Compound; Symmetry; Theory; Bulk modulus [GPa]
Cu2MoO5; C2/m; r2SCAN+U+rVV10; 67
Ca3Co2O7; Cmc21; DFT-r2SCAN; 158
ThNiIn; P-62m; r2SCAN+rVV10; 107
AgIn3As2S2; P-4m2; DFT-r2SCAN; 58